Calculated properties

isolated system of one neutral yttrium atom and one neutral osmium atom, lowest electronic state found, relative to the separate atoms by scalar-relativistic Hartree-Fock (remark: not checked against measurements) => interaction energy at a separation of 0.8 Å 623.5 eV, interaction energy at a separation of 0.9 Å 376.9 eV, interaction energy at a separation of 1 Å 229.4 eV
gas-phase dissociative ionization e⁻ + TaCl2(NMe2) → TaCl2 + NMe2⁺ + 2 e⁻ by CCSD(T)//ωB97X-D3(BJ) (remark: not checked against measurements; a ground state's spin is unsure; the ion is taken intact, though it has a lower isomer) => 0 K thermochemical threshold energy 13.03 eV
non-crystalline Si4O5N2, one Ne atom, at one cell's bottleneck, in a ring of 7 Si, 3 N and 4 O atoms, centred 2.17 Å from the nearest atom of the undisturbed glass, closest contact Ne to O 2.34 Å by PBE0-D3(BJ) on r2SCAN+rVV10 geometries (remark: not checked against measurements; a learned potential made the glass; the top is approximate, as no saddle converged) => energy barrier for permeation from the gas phase to the highest saddle point on the most favourable path through the glass 0.91 eV, energy barrier for diffusion along the easiest path through the glass (highest point minus lowest-energy site) 0.95 eV
(100) crystal plane of beta-phase ZrF4, as a surface, reaction Zr* + 4 F* + Ga(NMe2)3(g) → Zr vacancy + ZrF3(NMe2)(g) + GaF(NMe2)2(g) at a top Zr atom (originally bonded to 6 F), 1.54 nm² cell by r2SCAN+rVV10 (remark: this method missed its lab check on which materials etch) => energy of the overall reaction per atom removed 3.84 eV
the reaction Ru(EtCp)(dmpd)* → Ru(cyclo[C(CHCH3)CHCHCHCH])(dmpd)* + H* on Ru(0001), dmpd: 2,4-dimethylpentadienyl by harmonic transition-state theory on optB88-vdW//rev-vdW-DF2 (remark: the same calculation in rev-vdW-DF2 missed its lab check on barriers; an adsorbed state has a lower form, perhaps behind a barrier) => log10(k1/s⁻¹), forward step, T = 200 °C 8.9, log10(k1/s⁻¹), forward step, T = 300 °C 9.5, log10(k1/s⁻¹), forward step, T = 400 °C 10.0
amorphous gallium-zinc oxide (1:1 Ga:Zn), Zn atom (neighbours O at 1.93, 1.94 and 1.97 Å; nearest metal Ga at 3.09 Å; 1.9 Å from the defect) at an O vacancy (charge +1; the missing O was bonded to 2 Ga and 1 Zn; nearest metals Ga at 1.9 Å, Zn at 1.9 Å, Ga at 2.5 Å, Zn at 3.0 Å and Ga at 3.4 Å) by HSE06 on r2SCAN geometries (remark: a learned potential made the glass; this form is never the stable one in HSE06) => spin-up minus spin-down s-electron count in the atomic PAW sphere 0.025 electrons, p contribution to the atom's net spin in its projector augmented-wave (PAW) sphere 0.035 electrons, on-site d spin population (PAW sphere) 0.009 electrons
SrTiO3 crystallized in a perovskite lattice, (001) film clamped to the lattice of BaSnO3, space group Ima2, pseudocubic axes a ≤ b by DFT-PBEsol (remark: the same calculation in r2SCAN+rVV10 missed its lab check; the cell is polar, so this may be a frozen ferroelectric's response; r2SCAN+rVV10 missed a lab check of how strain shifts anatase's soft mode; omits the quantum motion that keeps real SrTiO3 non-polar) => frequency of the a-polarised soft phonon 83 cm^-1, soft-mode frequency (E ∥ b) 83 cm^-1, soft-mode frequency (E ∥ c) 58 cm^-1, a-axis soft-mode contribution normalized to the a-axis ionic dielectric constant 0.28, soft-mode share of the b-axis lattice permittivity 0.27, soft-mode fraction of the ionic dielectric tensor component ε_ion,cc 0.19
(110)-oriented silicon with hydrogen surface termination outside the reaction site, band of the Ge-H stretch of GeH bonded to Ge and two Si (one mode per cell) at the reacting site after the step SiH2Cl2(g) → SiHCl2* + H* (at two bonded surface atoms (bare Ge and bare Ge)), 1.3 nm² cell by rev-vdW-DF2 (remark: the product may have lower forms) => harmonic vibrational wavenumber ν̃ 1986 cm^-1
[MoO2(C2H3O3)(OH)(H2O)](aq), octahedral, singlet, ligand bound by 1 alcohol OH and 1 carboxyl O, protonated at coordinated alcohol O; ligand, in any protonation state: glycolate by B3LYP-D4/C-PCM with 12 explicit outer waters => number of H-bonds accepted by the solute from the outer waters 5
near-interface Si dangling bond with three C back-bonds at Al2O3/4H-SiC(0001), 0.8 Å into the 4H-SiC from interface 1, the Si face, (0001), of 4H-SiC against Al2O3, total charge +1, reaction: Si-H + H in a bond of the channel → bare Si + H2 by HISS (remark: one path at one site in one model; an end point may not be fully relaxed; the path dips below its end; the same calculation in HSE06 missed its lab check) => energy of the final state relative to the neutral dangling bond alone, H2 in the gas and a hole at the valence edge of 4H-SiC -2.09 eV
amorphous In2O3 (a-In2O3), 11 O atoms (those within 4 Å of the defect) at an O vacancy (charge 0; the missing O was bonded to 4 In; nearest metals In at 1.8 Å, In at 2.0 Å, In at 2.6 Å, In at 3.0 Å and In at 3.7 Å) by DFT-r2SCAN (remark: not checked against measurements; a learned potential made the glass; it may ionize in a larger cell) => average defect-induced change in the initial-state O 1s binding energy of the same atoms 0.05 eV
ZrO2(-111) (monoclinic, clean surface), ordered monolayer of the phosphonic acid C12H27O3P (R-PO(OH)2 → RPO3H* + H*, R = dodecyl, H* on a surface anion), 4.51 molecules per nm², 2 per cell by BEEF-vdW on rev-vdW-DF2 geometries (remark: not checked against measurements; a proton has passed between the heads, so the equation gives their average form) => average reaction energy per adsorbate (uncoated surface and gas as reference, negative = favourable) -2.51 eV
Ti2InC MAX phase, r2SCAN structure by LAK + Boltzmann transport with a constant relaxation time (remark: the same calculation in r2SCAN missed its lab check on Hall coefficients for a constant mean free path; the mean Hall coefficient's sign depends on the scattering that is assumed; so anisotropic that a polycrystal's value can lie far from the mean) => ordinary RH (B ∥ a, B → 0, 295 K) -8.74 ×10⁻¹⁰ m³/C, low-field ordinary RH (295 K, H ∥ c) 0.954 ×10⁻¹⁰ m³/C, ordinary RH at 295 K (low-field limit, directional average, negative if electron-like) -5.51 ×10⁻¹⁰ m³/C
Rh(111) with 1.0 Cl per nm² on its terrace, etch step *RhCl + *Cl → RhCl2(g) (the Rh is an adatom, and takes Cl from the terrace), 0.99 nm² cell by transition-state theory on RPBE//r2SCAN+rVV10 (remark: not checked against measurements; a higher saddle may lie on the way; its electronic state is in doubt; r2SCAN+rVV10's magnetism here may be an artefact; the products lie above the transition state) => log10 of the rate coefficient for barrier crossing in s⁻¹ at 25 °C 11.8
reaction Ru(chd)(CO)3* → Ru(cyclo[CH2CHCHCHCHCH])(CO)3* + H* on Ru/Si-terminated CsCl-type RuSi(110), chd: 1,3-cyclohexadiene by r2SCAN+rVV10//rev-vdW-DF2 (remark: this method puts whole depositions too far uphill) => reaction energy at infinite separation of the adsorbed species -1.21 eV
otherwise H-covered Ge(110), reaction SiH4(g) → SiH3* + H* (dissociative adsorption) at two bonded surface atoms (bare Ge and bare Ge), 1.36 nm² cell by transition-state theory on r2SCAN+rVV10 (remark: this method missed its lab check on barriers) => log10 of the reaction rate per free site in s⁻¹ from the gas at 1 Torr and 300 °C -1.3, log10 of the reaction rate per free site in s⁻¹ from the gas at 1 Torr and 400 °C -0.7, log10 of the reaction rate per free site in s⁻¹ from the gas at 1 Torr and 500 °C -0.2, log10(k/s⁻¹) from the adsorbed state at 300 °C 5.5, log10(k/s⁻¹) from the adsorbed state at 400 °C 6.4, log10(k/s⁻¹) from the adsorbed state at 500 °C 7.0
an adlayer of NO on Co/Si-terminated CoSi2(110), 1.21 nm² cell by rev-vdW-DF2 => Φ(θ = 6.6 nm⁻²) 5.26 eV, mean Bader partial charge summed over each adsorbate, at 6.6 adsorbates per square nanometer -0.53 e, Φ(θ = 8.2 nm⁻²) 5.63 eV, mean Bader partial charge summed over each adsorbate, at 8.2 adsorbates per square nanometer -0.67 e, Φ(θ = 9.9 nm⁻²) 5.90 eV, mean Bader partial charge summed over each adsorbate, at 9.9 adsorbates per square nanometer -0.76 e
B4 C1 (Cm), As at an interstitial site by DFT-r2SCAN (remark: the guest may have taken a host atom's site) => dNN(As–B) at q = +3 1.87 Å, dNN(As–B) at q = +2 1.85 Å, dNN(As–B) at q = +1 1.86 Å
wurtzite AlN with Ga on 12.5% of the cation sites and Y on 12.5% of the cation sites, stress-free, one quasi-random Al36Ga6Y6N48 cell by r2SCAN+rVV10 => mean BEC of Al perpendicular to c 2.58 e, mean BEC of Al along c 2.71 e, mean BEC of Y perpendicular to c 3.20 e, mean BEC of Y along c 3.32 e, mean BEC of Ga perpendicular to c 2.60 e, mean BEC of Ga along c 2.79 e
thermal ALD of RhAl on Al/Rh-terminated RhAl(110) from [RhCl(PF3)2]2, then Al(N(CH3)2)3, then H2, doses: 10 Pa for 2 s then 100 Pa for 10 s then 100 Pa for 10 s, with 5 s purges by a mean-field microkinetic model on r2SCAN+rVV10//rev-vdW-DF2 (worse than guessing on published processes) (remark: this model missed its lab check; growth from the precursor alone may be false; self-limited growth, with solid C favoured; the cycles swing, perhaps falsely, and their mean is taken) => net number of Al atoms deposited per unit area per cycle at 200 °C 5.0 atoms/nm², net number of Rh atoms deposited per unit area per cycle at 200 °C 5.0 atoms/nm²
Ga1 P1 (F-43m), 30° Shockley partials, Burgers vector 1/6⟨112⟩, line along ⟨110⟩, glide plane (111), core structure: glide set, with its core atoms paired along the line, dipole array with cores 19 Å apart by DFT-r2SCAN (remark: not checked against measurements) => minimum bond angle at the P core 90 deg, θ_max at the P core 126 deg, minimum relative change in atomic Voronoi volume at the P core, relative to bulk -5.2 %, upper limit of the per-atom Voronoi volume change with respect to the perfect crystal, P core 9.5 %
Cu on Te's site in free-standing monolayer 2H-MoTe2 by DFT-HSE06 (remark: such values missed their lab check) => (+/0) charge transition level above the VBM 0.34 eV, (+/0) charge transition level below the CBM 1.23 eV, CTL (+1/0) w.r.t. vacuum -4.88 eV, (0/-) charge transition level above the VBM 0.96 eV, (0/-) charge transition level below the CBM 0.61 eV, CTL (0/-1) w.r.t. vacuum -4.26 eV
amorphous Ga2O3, Ga atom (bonded to 5 O; to 4 O without the defect; 2.53 Å from the defect) at interstitial H (charge -1; as a hydroxyl; nearest metals Ga at 2.4 Å, Ga at 2.5 Å, Ga at 2.5 Å, Ga at 2.6 Å and Ga at 2.7 Å) by LAK on r2SCAN geometries (remark: such values missed their lab check; a learned potential made the glass; metals trap two of the electrons, and in HSE06 such forms are almost never as stable as charge +1; includes a lasting rearrangement of the glass) => C_Q(⁷¹Ga) 13.1 MHz
Ag single atom on pristine 1T-phase HfS2 monolayer, free-standing by RPBE on r2SCAN+rVV10 geometries (remark: the same calculation in r2SCAN+rVV10 missed its lab check; may not be converged) => energy at the penetration transition state, referenced to the free atom 2.67 eV